Computed values

Crystal & System & Method & Remark & Result \\
\hline
low quartz (SiO$_{2}$) & vacancy–H complex (V$_{\mathrm{Si}}$–H$_{\mathrm{i}}$), net spin moment: 1 μB for charge -2, 0 μB for charge -3, metastable defect configuration for charge -2 & DD-r2SCAN & one charge is never the lowest (negative U); an unsure charge correction; such values missed their lab check & PL band width W(0 K) for electron capture by the -2 state 0.69 eV; emission FWHM at 0 K for hole capture in charge state -3 0.68 eV \\
bare β-Mo2N(001) & ordered monolayer of the carboxylic acid C13H26O2 (R-COOH → RCOO* + ½ H2, R = dodecyl), 5.54 molecules per nm², 1 per cell & BEEF-vdW on rev-vdW-DF2 geometries & not checked against measurements; r2SCAN+rVV10's magnetism here may be an artefact & work function Φ of the uncoated substrate 4.06 eV \\